r2SCAN+rVV10 run on Ac2ZnMnO6 in C2/m, neutral F interstitial, 30-atom cell finished: total magnetization of the cell = 8 Bohr magnetons, maximum atom-resolved spin moment = 2.602 Bohr magnetons
GGA-PBEsol run on Zn3CdO4 in #4, neutral vacancy on the Cd sublattice, cell size N_atoms = 32 (remark: doubtful: the moment doesn't fit the electron count, so bands are partly filled on this k-mesh) finished: total magnetization of the cell = 1.823 Bohr magnetons, maximum atom-resolved spin moment = 0.264 Bohr magnetons
WC run on haradaite (VSrSi2O7), S replacing O (site 4 of 4), sublattice concentration 1/28 finished: total magnetization of the cell = 4 Bohr magnetons, maximum atom-resolved spin moment = 1.009 Bohr magnetons
PBEsol+SOC run on RhNiF6 in #148, neutral vacancy on the Rh sublattice, cell size N_atoms = 32 (remark: doubtful: the moment doesn't fit the electron count, so bands are partly filled on this k-mesh) finished: total magnetization of the cell = 8.265 Bohr magnetons, maximum atom-resolved spin moment = 1.693 Bohr magnetons, maximum absolute m_orb over all atomic sites = 0.132 Bohr magnetons
PBEsol+SOC run on HfCuTlSe3 in #63, Cd replacing Tl, 25% Cd-doped (remark: doubtful) finished: total magnetization of the cell = 0.454 Bohr magnetons, maximum atom-resolved spin moment = 0.077 Bohr magnetons, maximum absolute m_orb over all atomic sites = 0.002 Bohr magnetons
TM run on NiBa3O4 in #167, La replacing Ba, sublattice concentration 1/12 (remark: doubtful) finished: total magnetization of the cell = 1 Bohr magnetons, maximum atom-resolved spin moment = 1.335 Bohr magnetons
r²SCAN run on Y3TaO7 in Cmcm, Mo substituting for Ta, 1 in 4 finished: total magnetization of the cell = 1 Bohr magnetons
r2SCAN+D3(BJ) run on In4Al2NP5 in Pm, neutral P interstitial, 24-atom cell finished: total magnetization of the cell = 1 Bohr magnetons, maximum atom-resolved spin moment = 0.160 Bohr magnetons